Computed values

| crystal | space group | case | theory | computed bandgap energy [eV] |
|---|---|---|---|---|
| In₄Te₂SeS | P3m1 | +1% uniaxial strain along [11-20] | r²SCAN+rVV10 | 0.2 |
| WSnS₃Se | P3m1 | - | vdW-DF-C09 | 0.0 |